formula & symmetry & theory & energy of formation [eV/atom] \\
\hline
CaPbHf$_2$O$_6$ & Imm2 & r²SCAN+rVV10 & -3.24 \\